DFT results

HSE06 run on Hf on Si's site near the interface of Hf0.5Zr0.5O2/SiO2 on Si(001), 0.8 Å into the amorphous SiO2 from interface 2, the first interface of SiO2 with Hf0.5Zr0.5O2, at a site bonded to 4 O (remark: one site in one model; shallow levels aren't counted) finished: charge state of lowest formation energy over the whole Si band gap = 0.00 e
HISS run on O vacancy with added H and OH near the interface of SiO2 on Si(001) (model 3), at a depth of 0.4 Å in amorphous SiO2 from interface 1 (remark: one site in one model; shallow levels aren't counted; a lower structure may be missing; its depth differs with its charge) finished: charge state of lowest formation energy over the whole Si band gap = 0.00 e
r2SCAN run on interstitial O near the interface of HfO2/SiO2 on Si(110), 0.0 Å into the amorphous SiO2 from interface 1, the upper (110) face of Si against SiO2, bonded to 2 Si at charge +2, bonded to 2 Si at charge 0 (remark: one site in one model; shallow levels aren't counted) finished: charge state of lowest formation energy over the whole Si band gap = 0.00 e